First-principles data

## Sc₄PtAg₃ [P4/mmm]
r²SCAN results
states at the Fermi level: 0.66 per eV per atom

## CaRhGe₂ [Immm]
r²SCAN results
states at the Fermi level: 0.50 per eV per atom